When an N dangling bond (backed by two Si) near the interface of Si$_3$N$_4$ on the polar faces of GaN (3.3 Å into the amorphous Si3N4 from interface 2, the N face, (000-1), of GaN against Si3N4, total charge 0, reaction: N• + H2 → N-H + H) is calculated with HSE06 hybrid DFT (remark: one path at one site in one model; not checked against measurements), the reaction energy from separated reactants to separated products is 0.11 eV.
We ran HSE06 hybrid DFT on a Si dangling bond (backed by two Si and one Ge, a centre of the Pb family) near the interface of SiO$_2$ on Si$_{0.75}$Ge$_{0.25}$(001) with the in-plane lattice parameter of the Si$_{0.75}$Ge$_{0.25}$ fixed to that of Si (0.9 Å into the Si0.75Ge0.25 from interface 1, total charge 0, reaction: Si• + HF → Si-F + H) (remark: one path at one site in one model; not checked against measurements) and found that its reaction energy from separated reactants to separated products is 0.33 eV.
When a Si dangling bond (backed by two Si and one Ge, a centre of the Pb family) near the interface of SiO$_2$ on Si$_{0.5}$Ge$_{0.5}$(001) with the in-plane lattice parameter of the Si$_{0.5}$Ge$_{0.5}$ fixed to that of Si (0.9 Å into the Si0.5Ge0.5 from interface 1, total charge 0, reaction: Si• + HCl → Si-Cl + H) is calculated with r2SCAN meta-GGA (remark: one path at one site in one model; not checked against measurements), the reaction energy from separated reactants to separated products is 0.65 eV.
When trivalent Si center back-bonded to two Si atoms and one O atom near the Si(001)/HfO$_2$ interface (0.4 Å into the Si from interface 1, the upper (001) face of Si against HfO2, total charge 0, reaction: Si• + HF → Si-F + H) is calculated with r2SCAN meta-GGA (remark: one path at one site in one model; an end point may not be fully relaxed; not checked against measurements), the reaction energy from separated reactants to separated products is -0.24 eV.
When an Ga3≡As• dangling bond near the HfO$_2$/GaAs(110) interface (1.2 Å into the GaAs from interface 2, the lower (110) face of GaAs against HfO2, total charge 0, reaction: As• + HCl → As-Cl + H) is calculated with r²SCAN+rVV10 (remark: one path at one site in one model; not checked against measurements), the reaction energy from separated reactants to separated products is 1.79 eV.